First-principles data

| Crystal | Space group | System | experimental value | Functional | Remark | Ionization potential [eV] |
|---|---|---|---|---|---|---|
| Ge5Sn | P3m1 | (11-20) surface, 6.2 Å film, hydrogen-capped | - | DFT-PBEsol | - | 4.60 |
| rutile CrO2 | P42/mnm | (001) surface, 4.4 Å film | - | DFT-PBE | - | 6.42 |
| Sn2SeS3 | P-3m1 | sheet, 1 layer | - | r²SCAN+D3(BJ) | - | 6.80 |
| rutile-type silica(100) | - | 14.7 Å thin film | SiO2 (amorphous): ionisation energy 9.4 eV | DFT (LDA) | - | 8.83 |
| potassium hexafluorogermanate (K<sub>2</sub>GeF<sub>6</sub>) | No. 164 | (10-10) slab, 19.5 Å thin film | - | RPBE | - | 6.97 |
| cesium hexafluorobismuthate (CsBiF<sub>6</sub>) | - | (11-20)-oriented film, ~8 Å thick, outermost F replaced by H | - | DFT-PBEsol | - | 8.22 |
| hexagonal LiZnSb | P63mc | (10-10) surface, 15.5 Å film | - | DFT-PBE | - | 4.23 |
| silicon-XII(10-10) | - | 6.1 Å film with H-terminated surfaces | - | PW91 | - | 5.11 |
| Li<sub>3</sub>Al<sub>2</sub>GaO<sub>6</sub>(010) | No. 12 | 8.5 Å thin film | - | DFT-PBEsol | - | 6.07 |
| Hf<sub>2</sub>SnS<sub>6</sub> | No. 12 | 2D sheet, layer count 2 | - | HSE06@PBE | - | 7.10 |
| LiAlO2 | P41212 | (001) surface, 14.1 Å film | - | DFT-PBE | - | 6.30 |
| Si<sub>2</sub>CGe(11-20) | No. 156 | 7.0 Å thin film | - | DFT-PBEsol | - | 4.73 |
| HfZrSe<sub>4</sub> | - | 2D sheet | - | DFT (r2SCAN) | - | 5.98 |
| Mg<sub>3</sub>Se<sub>2</sub>S(010) | No. 36 | 10.8 Å thin film | - | DFT-PBEsol | - | 6.25 |
| InAl<sub>2</sub>As<sub>3</sub>(010) | No. 44 | 6.2 Å thin film | - | DFT-PBE | - | 5.17 |
| TiGeO4 | P-421m | (001) surface, 11.8 Å film | - | DFT (r2SCAN) | - | 6.17 |
| GST124 (GeSb<sub>2</sub>Te<sub>4</sub>) | No. 160 | 2D sheet, layer count 2 | - | hybrid DFT (HSE06) | doubtful | 5.33 |
| Pt4SeS7 | - | neutral S vacancy (site 3 of 3) in a sheet, 36-atom cell | - | DFT-PBEsol | doubtful | 6.01 |
| InGaPSb(11-20) | No. 156 | 4.2 Å thin film | - | DFT-PBE | - | 5.29 |
| ScCu<sub>3</sub>In<sub>2</sub>O<sub>6</sub>(010) | No. 12 | 4.9 Å thin film | - | r²SCAN+rVV10 | - | 4.56 |
| zinc metasilicate (ZnSiO<sub>3</sub>) | No. 12 | (001) slab, 11.0 Å thin film | - | DFT-PBE | - | 7.58 |
| α-gallium oxide(0001) | - | 4.5 Å thin film | - | BLYP | - | 6.00 |
| hexagonal-diamond Ge | P63/mmc | (10-11) surface, 7.8 Å film, hydrogen-capped | - | DFT-PBE | - | 4.63 |
| chalcopyrite cadmium germanium arsenide(110) | No. 122 | 12.6 Å thin film | - | DFT-PBEsol | - | 4.99 |
| hexagonal Li3Sb | P63/mmc | (0001) surface, 4.2 Å film | Li3Sb (α, Na3As type, P63/mmc): ionisation energy 3.9 eV (photoemissive threshold) | DFT-PBE | - | 3.06 |
| WMoS<sub>4</sub> | - | 2D sheet | - | DFT-PBE | - | 5.80 |
| Pb<sub>3</sub>SSe<sub>2</sub>(010) | No. 71 | 6.0 Å thin film | - | DFT-PBEsol | - | 4.39 |
| 3C-SiC | F-43m | (110) surface, 6.1 Å film, hydrogen-capped | - | PBE0@PBE | - | 6.17 |
| reidite (zirconium silicate) | No. 88 | (001) slab, 7.8 Å thin film | - | DFT-PBE | - | 7.48 |
| NaAlSSe(11-20) | No. 160 | 5.4 Å thin film | - | PBE0@PBE | - | 5.59 |
| SiV<sub>2</sub>MoO<sub>10</sub> | No. 81 | 2D sheet, layer count 2 | - | PBE+D3(BJ) | - | 8.25 |
| CdI2-type hafnium disulfide | - | 2D sheet, layer count 2 | - | PBE0@PBE | - | 7.20 |